silanol-terminated SiO2 (α-cristobalite, (101) face) with 4.9 single ≡Si–OH sites per nm², O atom (in C3H11AlNO3; bonded to 2 O) of the adsorbed product of the step O-AlH2(NMe3)* + O3 → O-AlH(NMe3)(OOOH)* (earlier: AlH3(NMe3) binds at O-H and loses H as H2), coverage 0.61 per nm² by r2SCAN on r2SCAN+rVV10 geometries (remark: the product may have lower forms) => Bader charge of O (ground state) -0.06 e